| Formula | Symmetry | Case | Functional | Result | observed |
|---|---|---|---|---|---|
| Ba2Pd2Ge | Fdd2, #43 | - | r2SCAN | density 7.08 g/cm³; energy above competing phases 19 meV/atom; cohesive energy 3.94 eV/atom; states at Fermi level 0.07 per eV per atom | - |
| Be(N3)Cl | P1, #1 | treated as non-magnetic | r²SCAN+rVV10 | density 1.94 g/cm³; cohesive energy 4.37 eV/atom | - |
| LaCuGe3 | I4mm, #107 | - | r2SCAN | density 7.09 g/cm³; energy above competing phases 102 meV/atom; cohesive energy 4.33 eV/atom; states at Fermi level 0.31 per eV per atom | - |
| ThAl3 | P63/mmc, #194 | - | r2SCAN | density 6.13 g/cm³; energy above competing phases -35 meV/atom; cohesive energy 4.61 eV/atom; states at Fermi level 0.55 per eV per atom | density 6.141 g/cm³ (X-ray density) |